Computed values

At the ωB97M-V//ωB97X-D3(BJ) level, gaseous NbF5(SMe2) (name: (dimethyl sulfide)pentafluoroniobium) shows an adiabatic minus vertical energy of the cation (relaxed cation is a loose complex of fragments) of -1.24 eV and a ΔE_relax (anion, neutral geometry → anion geometry) of -0.76 eV.